Simulation summary

Compound  Symmetry  System  Theory  Remark  Result
amorphous HfO2 surface bearing 6.7 OH groups per nm²  -  bis(ethylcyclopentadienyl)ruthenium adsorbed on a full inhibitor layer of (dimethylamino)trimethylsilane (bound by SiMe3(NMe2) + H* → SiC3H9* + C2H7N; 2.5 per nm²), 1.19 nm² of surface per supercell  optB88-vdW//r2SCAN+rVV10  not checked against measurements; one patch of a glass that a learned potential made  molecular adsorption energy (negative if bound) -1.16 eV
the aqueous cleavage of the Si-O bond of Si(CH3)3-OSi(OH)3 (a cluster model of a silylated oxide or low-k film) by water (helped by HF)  -  3 further explicit waters, etchant at 1 mol/L, direct path with no adduct  ωB97M-V/C-PCM//B3LYP-D4  this method missed its lab check  Gibbs energy barrier at 25 °C (largest rise from the reactants or any minimum reached first) 117.8 kJ/mol; log10 of the Eyring rate per bond in s⁻¹ (25 °C, 1 mol/L of etchant) -7.9
the gas-phase ligand exchange HfF4 + Si2H6 → HfHF3 + SiH3SiH2F  -  -  PBE0-D3(BJ)//ωB97X-D3(BJ)  not checked against measurements  reaction enthalpy at 298 K 101.0 kJ/mol
rearranged form of bare C54-TiSi2(001), after adsorbing 7.7 H per nm²  -  reaction H(g) → H(surface), periodic surface cell, 1.57 nm² in area  RPBE//r2SCAN+rVV10  not checked against measurements; a rebuilt layer, which a real surface needn't reach  mean reaction energy (from zero up to this coverage) -2.32 eV
a-Ga-Zn-O (cation ratio Ga:Zn = 5:1)  -  Ga atom (bonded to 5 O; 2.56 Å from the defect) at interstitial H (charge +1; as a hydroxyl; nearest metals Ga at 2.4 Å, Ga at 2.6 Å, Ga at 2.6 Å, Ga at 2.8 Å and Ga at 3.4 Å)  LAK on r2SCAN geometries  such values missed their lab check; a learned potential made the glass; includes a lasting rearrangement of the glass; the sign means little, as η is near 1  quadrupole coupling C_Q of ⁷¹Ga -18.3 MHz
breaking of the In-O bond in a cluster model of In2O3, In(OH)2(H2O)-OIn(OH)2(H2O), on reaction with H3PO4 in the aqueous phase  -  3 additional explicit water molecules, 1 M etchant, alternative to the lowest pathway found, incoming group binds to the metal first  ωB97M-V/SMD//B3LYP-D4  this method missed its lab check; the metal has fewer neighbors than in many solids, so may react far more easily than its film; the metal may hold too few waters; ωB97M-V's barriers on metals are below measured ones; forms with a further bridge, which can be much lower, were left out  Gibbs energy barrier at 25 °C (largest rise from the reactants or any minimum reached first) 39.0 kJ/mol
tetragonal SrTiO3  I4/mcm  Al on Ti's site, charge 0, spin 1/2, about C1 symmetry, nucleus: Sr with 12 O at 2.65 to 2.86 Å, 2.79 Å from the atom with the most spin, mean of 2 alike  PBEsol on HSE06 geometries  this charge is never the stable one; some of the distortion may be the host's own  quadrupole coupling eQVzz/h of ⁸⁷Sr 3.91 MHz; net spin on the atom (in its Voronoi cell) -0.001 electrons
amorphous InGaZnO4 (cooled at 270 K/ps)  -  O atom (bonded to 2 In and 1 Ga; 2.98 Å from the defect) at interstitial H (charge -1; as H on metal; nearest metals Zn at 1.6 Å, In at 1.8 Å, Zn at 3.0 Å, Ga at 3.2 Å and In at 3.3 Å)  HSE06 on r2SCAN geometries  such values missed their lab check; a learned potential made the glass; usually not the lowest form at this charge; includes a lasting rearrangement of the glass  quadrupole coupling C_Q of ¹⁷O 5.00 MHz